We ran PBEsol on NbNi3 (Pm-3m) (at 7.5 GPa) and found that its N(E) within ~0.2 eV of EF is 1.629 states/eV per atom, its Fermi velocity averaged over the Fermi surface is 1.664 10⁵ m/s, its spin polarization near the Fermi level is 15.03 %, its arithmetic mean of the Voigt and Reuss shear moduli is 34.48 GPa, its VRH Young's modulus is 99.08 GPa and its stiffness matrix element C11 is 332.6 GPa.

We ran r2SCAN on Cs2RbMn2F7 (I4/mmm) and found that its max. atomic spin moment ms is 4.600 Bohr magnetons.

We ran SCAN on InVP2Br2 (P-6m2) and found that its N(E) within ~0.2 eV of EF is 0.537 states/eV per atom.

We ran r2SCAN on TaCr5N6 (P-6m2) (+3% biaxial strain in the (0001) plane, other dimensions held) and found that its N(E) within ~0.4 eV of EF is 0.772 states/eV per atom.